Computed values

formula  case  functional  remark  log10 of the rate of crossing the barrier in s⁻¹ (from the gas at 1 Torr, per free site, 400 °C)  log10 of the rate of crossing the barrier in s⁻¹ (from the gas at 1 Torr, per free site, 600 °C)  log10 of the rate of crossing the barrier in s⁻¹ (from the gas at 1 Torr, per free site, 800 °C)  log10 of the rate of crossing the barrier in s⁻¹ (from the gas at 1 Torr, per free site, 1000 °C)
otherwise H-terminated Si(110)  reaction SiF4(g) → SiF3* + F* (dissociative adsorption) at two bonded surface atoms (bare Si and bare Si), cell area 1.25 nm²  transition-state theory on RPBE//r2SCAN+rVV10  r2SCAN+rVV10 missed its lab check on barriers  -4.5  -2.9  -1.9  -1.2